First-principles data

| formula | symmetry | method | result |
|---|---|---|---|
| SnSi7 | R-3m | PET-OMat-S (machine-learned potential) | heat of formation 0.07 eV atom⁻¹ |
| La4InSbSe2 | P2/m | PBEsol | crystal density 6.475 g/cm3; avg. NN distance r_NN 3.085 angstrom; lattice parameter a 7.672 angstrom; lattice parameter b 4.353 angstrom; c-axis length 7.707 angstrom; lattice parameter β (conventional cell) 108.8 ° |